a single In adatom on bare ZrN(100) by transition-state theory on rev-vdW-DF2 with r2SCAN+rVV10's prefactor (remark: the same calculation in r2SCAN+rVV10 missed its lab check on barriers; the program warned about an electronic state) -> adatom hop rate per path along the easy diffusion direction at 25 °C 5300 s⁻¹, adatom hop rate per path along the easy diffusion direction at 100 °C 290000 s⁻¹, adatom hop rate per path along the easy diffusion direction at 250 °C 2.7e+07 s⁻¹, adatom hop rate per path along the easy diffusion direction at 400 °C 3.3e+08 s⁻¹
a single W adatom on Ru(0001) with Zn in a quarter of its top layer by transition-state theory on r2SCAN+rVV10 with PBEsol's prefactor (remark: not checked against measurements; the slab's magnetism may be an artefact; the added element's arrangement is assumed) -> adatom hop rate per path along the easy diffusion direction at 25 °C 1.1e-18 s⁻¹, adatom hop rate per path along the easy diffusion direction at 100 °C 1.4e-12 s⁻¹, adatom hop rate per path along the easy diffusion direction at 250 °C 1.3e-05 s⁻¹, adatom hop rate per path along the easy diffusion direction at 400 °C 0.095 s⁻¹
adsorbed Co monomer on compressively strained Al(111) (3%, biaxial) by transition-state theory on r2SCAN+rVV10 (remark: not checked against measurements; the adatom is metastable, as it's lower once it enters or rearranges the surface; functionals disagree on its spin; only a scale, as the barrier is under 3 kT) -> adatom hop rate per path along the easy diffusion direction at 250 °C 2.5e+11 s⁻¹, adatom hop rate per path along the easy diffusion direction at 400 °C 4.5e+11 s⁻¹
single Zr atom adsorbed on clean GaN(10-10) by transition-state theory on rev-vdW-DF2 with r2SCAN+rVV10's prefactor (remark: the same calculation in r2SCAN+rVV10 missed its lab check on barriers; the adatom is metastable, as it's lower once it enters or rearranges the surface; assumes that the spin changes freely along the path) -> adatom hop rate per path along the easy diffusion direction at 25 °C 4.5e-15 s⁻¹, adatom hop rate per path along the easy diffusion direction at 100 °C 1.4e-09 s⁻¹, adatom hop rate per path along the easy diffusion direction at 250 °C 0.0026 s⁻¹, adatom hop rate per path along the easy diffusion direction at 400 °C 7.6 s⁻¹
lone Co ad-atom on Rh(110) by transition-state theory on r2SCAN+rVV10 with PBEsol's prefactor (remark: this method missed its lab check on barriers; the slab's magnetism may be an artefact) -> adatom hop rate per path along the easy diffusion direction at 25 °C 69000 s⁻¹, adatom hop rate per path along the easy diffusion direction at 100 °C 2.2e+06 s⁻¹, adatom hop rate per path along the easy diffusion direction at 250 °C 1.1e+08 s⁻¹, adatom hop rate per path along the easy diffusion direction at 400 °C 1e+09 s⁻¹
single Co adatom on Cu(111) with 0.25 ML Pd substituted into the top layer by transition-state theory on RPBE with r2SCAN+rVV10's prefactor (remark: not checked against measurements; the added element's arrangement is assumed) -> adatom hop rate per path along the easy diffusion direction at 25 °C 3.3e+10 s⁻¹, adatom hop rate per path along the easy diffusion direction at 100 °C 7.3e+10 s⁻¹
isolated Re adatom on clean β-Mo2N(001) by transition-state theory on RPBE with rev-vdW-DF2's prefactor (remark: the same calculation in r2SCAN+rVV10 missed its lab check on barriers; the adatom is metastable, as it's lower once it enters or rearranges the surface; functionals disagree on its spin) -> adatom hop rate per path along the easy diffusion direction at 25 °C 2.9e-06 s⁻¹, adatom hop rate per path along the easy diffusion direction at 100 °C 0.0097 s⁻¹, adatom hop rate per path along the easy diffusion direction at 250 °C 100 s⁻¹, adatom hop rate per path along the easy diffusion direction at 400 °C 17000 s⁻¹
a single F adatom on Ni(100) by transition-state theory on RPBE (remark: the same calculation in r2SCAN+rVV10 missed its lab check on barriers) -> adatom hop rate per path along the easy diffusion direction at 25 °C 1.9e+10 s⁻¹, adatom hop rate per path along the easy diffusion direction at 100 °C 5.9e+10 s⁻¹, adatom hop rate per path along the easy diffusion direction at 250 °C 2.2e+11 s⁻¹
a single Nb adatom on Pd(111) by transition-state theory on PBEsol (remark: the same calculation in r2SCAN+rVV10 missed its lab check on barriers) -> adatom hop rate per path along the easy diffusion direction at 25 °C 6.3e+10 s⁻¹, adatom hop rate per path along the easy diffusion direction at 100 °C 1.4e+11 s⁻¹
adsorbed Au monomer on W(110) stretched biaxially by 3% by transition-state theory on RPBE with r2SCAN+rVV10's prefactor (remark: not checked against measurements) -> adatom hop rate per path along the easy diffusion direction at 25 °C 6.7e+08 s⁻¹, adatom hop rate per path along the easy diffusion direction at 100 °C 2.9e+09 s⁻¹, adatom hop rate per path along the easy diffusion direction at 250 °C 1.6e+10 s⁻¹, adatom hop rate per path along the easy diffusion direction at 400 °C 4e+10 s⁻¹
a single Si adatom on monolayer MoTe2 by transition-state theory on HSE06//r2SCAN+rVV10 with r2SCAN+rVV10's prefactor (remark: the same calculation in r2SCAN+rVV10 missed its lab check on barriers; functionals disagree on its spin) -> adatom hop rate per path along the easy diffusion direction at 25 °C 1.9e+10 s⁻¹
single Hf adatom on unpassivated Ti-terminated TiN(111) by transition-state theory on rev-vdW-DF2 (remark: the same calculation in r2SCAN+rVV10 missed its lab check on barriers; the search for paths was incomplete; the program warned about an electronic state; only a scale, as the barrier is under 3 kT) -> adatom hop rate per path along the easy diffusion direction at 400 °C 8.9e+10 s⁻¹
a single Pt adatom on Ti(0001) under 1.5% of biaxial compression by transition-state theory on PBEsol (remark: not checked against measurements; the program warned about an electronic state) -> adatom hop rate per path along the easy diffusion direction at 25 °C 4.9e+07 s⁻¹, adatom hop rate per path along the easy diffusion direction at 100 °C 4.2e+08 s⁻¹, adatom hop rate per path along the easy diffusion direction at 250 °C 4.8e+09 s⁻¹, adatom hop rate per path along the easy diffusion direction at 400 °C 1.9e+10 s⁻¹
lone Mn ad-atom on Nb(110) by transition-state theory on PBEsol with r2SCAN+rVV10's prefactor (remark: the same calculation in r2SCAN+rVV10 missed its lab check on barriers) -> adatom hop rate per path along the easy diffusion direction at 25 °C 4.6e+07 s⁻¹, adatom hop rate per path along the easy diffusion direction at 100 °C 4e+08 s⁻¹, adatom hop rate per path along the easy diffusion direction at 250 °C 4.7e+09 s⁻¹, adatom hop rate per path along the easy diffusion direction at 400 °C 1.8e+10 s⁻¹
a single S adatom on monolayer WSe2 by transition-state theory on rev-vdW-DF2 with r2SCAN+rVV10's prefactor (remark: the same calculation in r2SCAN+rVV10 missed its lab check on barriers; the search for paths was incomplete; a saddle lies slightly off the traced path; assumes that the spin changes freely along the path) -> adatom hop rate per path along the easy diffusion direction at 25 °C 6.2e-07 s⁻¹, adatom hop rate per path along the easy diffusion direction at 100 °C 0.0048 s⁻¹, adatom hop rate per path along the easy diffusion direction at 250 °C 130 s⁻¹, adatom hop rate per path along the easy diffusion direction at 400 °C 39000 s⁻¹
isolated Sn adatom on H-passivated Si(111) with one H per top-layer Si atom by transition-state theory on rev-vdW-DF2 with r2SCAN+rVV10's prefactor (remark: the same calculation in r2SCAN+rVV10 missed its lab check on barriers; it has partly or wholly broken a bond of the surface; assumes that the spin changes freely along the path) -> adatom hop rate per path along the easy diffusion direction at 25 °C 0.0031 s⁻¹, adatom hop rate per path along the easy diffusion direction at 100 °C 3.6 s⁻¹, adatom hop rate per path along the easy diffusion direction at 250 °C 11000 s⁻¹, adatom hop rate per path along the easy diffusion direction at 400 °C 980000 s⁻¹
single Nb atom adsorbed on clean TiC(100) by transition-state theory on rev-vdW-DF2 with r2SCAN+rVV10's prefactor (remark: the same calculation in r2SCAN+rVV10 missed its lab check on barriers) -> adatom hop rate per path along the easy diffusion direction at 25 °C 0.028 s⁻¹, adatom hop rate per path along the easy diffusion direction at 100 °C 25 s⁻¹, adatom hop rate per path along the easy diffusion direction at 250 °C 59000 s⁻¹, adatom hop rate per path along the easy diffusion direction at 400 °C 4.4e+06 s⁻¹
adsorbed Au monomer on Co(0001) stretched biaxially by 1.5% by transition-state theory on r2SCAN+rVV10 with RPBE's prefactor (remark: not checked against measurements; only a scale, as the barrier is under 3 kT) -> adatom hop rate per path along the easy diffusion direction at 250 °C 9.7e+10 s⁻¹, adatom hop rate per path along the easy diffusion direction at 400 °C 1.6e+11 s⁻¹
lone Ta ad-atom on Os(0001) by transition-state theory on r2SCAN+rVV10 (remark: this method missed its lab check on barriers) -> adatom hop rate per path along the easy diffusion direction at 25 °C 190 s⁻¹, adatom hop rate per path along the easy diffusion direction at 100 °C 20000 s⁻¹, adatom hop rate per path along the easy diffusion direction at 250 °C 4.1e+06 s⁻¹, adatom hop rate per path along the easy diffusion direction at 400 °C 7.8e+07 s⁻¹
adsorbed Al monomer on Mo(110) stretched biaxially by 1.5% by transition-state theory on PBEsol with r2SCAN+rVV10's prefactor (remark: not checked against measurements) -> adatom hop rate per path along the easy diffusion direction at 25 °C 56000 s⁻¹, adatom hop rate per path along the easy diffusion direction at 100 °C 2.1e+06 s⁻¹, adatom hop rate per path along the easy diffusion direction at 250 °C 1.4e+08 s⁻¹, adatom hop rate per path along the easy diffusion direction at 400 °C 1.4e+09 s⁻¹
lone Sn ad-atom on Ta(100) by transition-state theory on RPBE with r2SCAN+rVV10's prefactor (remark: the same calculation in r2SCAN+rVV10 missed its lab check on barriers) -> adatom hop rate per path along the easy diffusion direction at 25 °C 3.5e-13 s⁻¹, adatom hop rate per path along the easy diffusion direction at 100 °C 3.7e-08 s⁻¹, adatom hop rate per path along the easy diffusion direction at 250 °C 0.020 s⁻¹, adatom hop rate per path along the easy diffusion direction at 400 °C 30 s⁻¹
adsorbed Mn monomer on compressively strained Ir(111) (1.5%, biaxial) by transition-state theory on RPBE with r2SCAN+rVV10's prefactor (remark: not checked against measurements) -> adatom hop rate per path along the easy diffusion direction at 25 °C 4.7e+09 s⁻¹, adatom hop rate per path along the easy diffusion direction at 100 °C 1.6e+10 s⁻¹, adatom hop rate per path along the easy diffusion direction at 250 °C 6.8e+10 s⁻¹
single Al atom adsorbed on the bare (-111) surface of monoclinic HfO2 by transition-state theory on HSE06//r2SCAN+rVV10 with r2SCAN+rVV10's prefactor (remark: the same calculation in r2SCAN+rVV10 missed its lab check on barriers) -> adatom hop rate per path along the easy diffusion direction at 25 °C 0.00031 s⁻¹, adatom hop rate per path along the easy diffusion direction at 100 °C 0.65 s⁻¹, adatom hop rate per path along the easy diffusion direction at 250 °C 4100 s⁻¹, adatom hop rate per path along the easy diffusion direction at 400 °C 520000 s⁻¹
adsorbed Ti monomer on Pt(111) stretched biaxially by 1.5% by transition-state theory on r2SCAN+rVV10 with PBEsol's prefactor (remark: not checked against measurements; the slab's magnetism may be an artefact) -> adatom hop rate per path along the easy diffusion direction at 25 °C 6.1e+07 s⁻¹, adatom hop rate per path along the easy diffusion direction at 100 °C 5.7e+08 s⁻¹, adatom hop rate per path along the easy diffusion direction at 250 °C 7.3e+09 s⁻¹, adatom hop rate per path along the easy diffusion direction at 400 °C 3e+10 s⁻¹
isolated Pt adatom on graphene under 3% biaxial tensile strain by transition-state theory on r2SCAN+rVV10 (remark: this method missed its lab check on barriers) -> adatom hop rate per path along the easy diffusion direction at 25 °C 1.6e+09 s⁻¹, adatom hop rate per path along the easy diffusion direction at 100 °C 6.8e+09 s⁻¹, adatom hop rate per path along the easy diffusion direction at 250 °C 3.5e+10 s⁻¹, adatom hop rate per path along the easy diffusion direction at 400 °C 8.6e+10 s⁻¹
single Ge atom adsorbed on monolayer 1T-PtS2 by transition-state theory on HSE06//r2SCAN+rVV10 with r2SCAN+rVV10's prefactor (remark: the same calculation in r2SCAN+rVV10 missed its lab check on barriers) -> adatom hop rate per path along the easy diffusion direction at 25 °C 7.1e+10 s⁻¹
single Cr atom adsorbed on monolayer 1T-PtSe2 by transition-state theory on PBEsol with r2SCAN+rVV10's prefactor (remark: the same calculation in r2SCAN+rVV10 missed its lab check on barriers; a closer site of lower spin may have been missed) -> adatom hop rate per path along the easy diffusion direction at 25 °C 9.2e+06 s⁻¹, adatom hop rate per path along the easy diffusion direction at 100 °C 1.2e+08 s⁻¹, adatom hop rate per path along the easy diffusion direction at 250 °C 2.3e+09 s⁻¹, adatom hop rate per path along the easy diffusion direction at 400 °C 1.2e+10 s⁻¹